Computed values

ωB97M-V//r2SCAN+rVV10 predicts that the reaction N-H* + SiMe3Cl → N-SiMe3* + HCl (SiMe3Cl = chlorotrimethylsilane) on amorphous Si3N4 with 4.3 NH2 and 4.3 NH per nm² (1.16 nm² cell) (remark: not checked against measurements; its edge-sharing tetrahedra may be unusually reactive; one patch of a glass that a learned potential made; the slab has a lower form) has a ΔEr for non-interacting reactants going to non-interacting products of 0.04 eV.
r2SCAN+rVV10 gives the reaction [O]* + Mo(NMe2)4 → NMe2* + [O]Mo(NMe2)3 (Mo(NMe2)4 = tetrakis(dimethylamido)molybdenum) at a full inhibitor layer of acetic acid (bound by AcOH → C2H3O* + O* + ½ H2; 3.9 per nm²) on bare (110) face of molybdenum (slab cell with a surface area of 1.54 nm²) (remark: not checked against measurements) a ΔEr for non-interacting reactants going to non-interacting products of 0.70 eV.